Task: estimate the r2SCAN on HSE06 geometries result for W on Hf's site next to Zr on Hf's site in monoclinic HfO2 (space group P21/c) (charge +1, spin 1/2, about C1 symmetry, nucleus: O with 1 W at 1.91 Å and 2 Hf at 2.15 to 2.19 Å, 1.91 Å from the atom with the most spin) (remark: in a test radical the isotropic part was over 25% off the all-electron value).
Answer: ¹⁷O hyperfine coupling (A_xx + A_yy + A_zz)/3 -0.09 MHz and axial component of the ¹⁷O hyperfine tensor, (A∥ − A_iso)/2 -5.77 MHz

Q: What does r2SCAN+rVV10 give for the band of the Si-O stretch of OH bonded to Si (mixed with the motion of the slab's own bonds; the lower in wavenumber of 2 such; one mode per cell) at the reacting site before the step O-HfCl3* + H2O → O-HfCl2(OH)* + HCl (earlier: HfCl4 binds at O-H and loses Cl as HCl) on α-cristobalite SiO2(101) surface with 4.9 single silanol groups per nm² (cell area 1.6 nm²) (remark: not checked against measurements)?
A: The out-of-plane IR intensity per cell is 30 km/mol.